Within HSE06, a neutral Sc vacancy (VSc) (site 1 of 5) in intermetallic MgSc₁₄Hf (P4/mmm, #123) (simulation box of 32 atoms) is found to have a density of states within about 0.4 eV of the Fermi level of 1.206 states/eV per atom.

The (10-10) surface of Ga6P5As (P31m) (17.4 Å film) was studied in SOGGA, where its electron affinity equals 3.88 eV.

Within vdW-DF-cx, Cu₃SbSe₄ (P-43m, #215) is found to have a density of states within about 0.4 eV of the Fermi level of 0.437 states/eV per atom.

The (001) surface of CuNiSbS3 (P212121) (12.1 Å film) was studied in SOGGA (remark: doubtful: it includes the strain energy of another functional's geometry), where its surface energy equals 0.35 J/m².

The (110) facet of intermetallic Y₂CuGa (Fm-3m, #225) (film thickness 12.3 Å) was studied in PBEsol, where its surface energy equals 1.16 J/m².

Within SevenNet-l3i5 (machine-learned potential), a neutral H vacancy (VH) (site 1 of 3) in cesium octahydrotriborate (CsB₃H₈) (Cmcm, #63) (72-atom simulation cell, with respect to the elemental phases) is found to have a defect formation energy of 0.64 eV.

Within PBE0@PBE, the (001) facet of γ-TaNO (film thickness 6.4 Å) is found to have an electron affinity of 3.19 eV.

A Ge substitutional on In (GeIn) in ordered In₀.₅Al₀.₅Bi (I-42d, #122) (1 out of 8) was studied in HSE06, where its calculated gap between filled and empty levels equals 0.000 eV.

Within vdW-DF2, WSO₂ (Cmmm, #65) is found to have a density of states within about 0.4 eV of the Fermi level of 0.287 states/eV per atom.

The (100) facet of intermetallic Pd₆CuZn₂ (Fmmm, #69) (film thickness 4.0 Å) was studied in r2SCAN, where its density of states within about 0.2 eV of the Fermi level equals 0.698 states/eV per atom.

Within PBEsol, Cd3La4Ge (P4/mmm) is found to have a density of states within about 0.4 eV of the Fermi level of 0.983 states/eV per atom.

Within PET-MAD-S 1.6 (machine-learned potential), a neutral Ag-on-S antisite (site 4 of 4) in AgS2 (Cc) (36-atom cell, S-rich) is found to have a defect formation energy of 1.14 eV.